| Compound | Method | Remark | Formation energy w.r.t. CH4(g) + NH3(g) + H2(g) [eV] |
|---|---|---|---|
| CH3C(C)NH2_ads on cobalt (0001) | optB88-vdW//rev-vdW-DF2 | the same calculation in rev-vdW-DF2 missed its lab check | 2.57 |